compound  system  theory  remark  E_c(Γ) − E_CBM in the undoped host [eV]  Gamma-valley energy shift with respect to the CB edge due to doping [eV]  energy above the CBM of the electron valley 0.81 of the way from the zone center to X, without doping [eV]  doping-induced shift of the conduction band valley at 0.81 of the way from Γ to X relative to the band edge [eV]
crystalline germanium (Fd-3m) with 3.4×10²⁰ cm⁻³ of magnesium impurities occupying 0.781% of the lattice sites  neutral dopants arranged periodically, fixed undoped r2SCAN cell, without spin-orbit interaction, E_c evaluated at L  DFT-r2SCAN  not checked against measurements  -0.062  0.003  0.346  -0.005